Simulation summary

NH2/NH-terminated a-Si3N4 (4.3 NH2 nm⁻², 4.3 NH nm⁻²), surface N atom (bonded to H and Si, and to O of the adsorbate; 0.5 Å below the adsorbate-free surface's top heavy atom) beside reacted O2 (split into O (on N) and O (on Si)), θ = 0.86 nm⁻² by r²SCAN ΔSCF on r²SCAN+rVV10 geometries (remark: its lab check passed, but had no case like this; one small patch, and a learned potential made the glass; the surface is metastable, as it has a lower form; other products may be lower; less sure, as electrons probably drifted into a level that the hole pulls down) → binding energy Eb of the nitrogen 1s level with respect to the vacuum level of the surface without adsorbates (calibrated to one measured line) 403.55 eV, ΔBE(N 1s) vs. the substrate peak 2.53 eV, final-state relaxation term in BE(N 1s) − BE(substrate N 1s) 0.33 eV
OH-terminated α-cristobalite SiO2(101) bearing 4.9 single Si–OH groups per square nanometer, N atom (in a molecule with no bond to the surface; bonded to 2 H and C; accepting an H bond from O, donating an H bond to O) of intact adsorbed BuNH2, θ = 0.61 nm⁻² by HSE06 ΔSCF on r²SCAN+rVV10 geometries (remark: its lab check passed, but had no case like this) → binding energy Eb of the nitrogen 1s level with respect to the vacuum level of the surface without adsorbates (calibrated to one measured line) 405.35 eV